According to r2SCAN on HSE06 geometries, substitutional aluminum on the gallium site next to a zinc antisite on the gallium site in IGZO in No. 10 (Ga and Zn ordered in rows, charge 0, spin 1/2, about Cs symmetry, nucleus: In with 6 O at 2.15 to 2.23 Å, 4.42 Å from the atom with the most spin, mean of 2 alike) (remark: the isotropic part lacks core polarization) has a ¹¹⁵In isotropic hyperfine constant of -16.6 MHz and an axial component of the ¹¹⁵In hyperfine tensor, (A∥ − a_iso)/2 of 0.54 MHz.